Simulation summary

PBEsol predicts that HfZrTiSiO8 [I-4] has an E_f of -3.24 eV/atom.

M06-HF gives ordered Sc0.25Al0.75N [Amm2] (C2 ordering) a calculated energy gap of 9.60 eV.

HSE06 predicts that Sr2Ni6Sn intermetallic [C2/m] (+0.5% uniaxial strain parallel to [100]) has an average volume per atom of 16.8 A^3/atom.

SCAN0 predicts that the radium lead phosphide RaPb2P2 [P-3m1] has a calculated energy gap of 1.14 eV.

PBEsol gives the cobalt chromium tin oxide CoCr2SnO6 [R3] (fixed MnCr2SnO6 cell) a largest local magnetic moment (spin contribution) of 2.813 μB.

GFN1-xTB (tight binding) predicts that Rh7Al intermetallic [Fm-3m] (-1.5% (001) biaxial strain) has an average volume per atom of 13.3 A^3/atom.

rev-vdW-DF2 gives GaB4N2P3 [R3m] an E_f of -0.24 eV/atom.

PBEsol predicts that MgNiGa5 intermetallic [P4/mmm] has an electronic density of states near the Fermi level (within about 0.2 eV) of 0.383 states/eV per atom, a polycrystalline shear modulus in the Voigt-Reuss-Hill approximation of 13.52 GPa, a modulus of elasticity (Hill average) of 38.28 GPa, an elastic stiffness coefficient c11 of 124.8 GPa, an elastic stiffness coefficient c12 of 54.75 GPa and an elastic stiffness coefficient c13 of 56.85 GPa.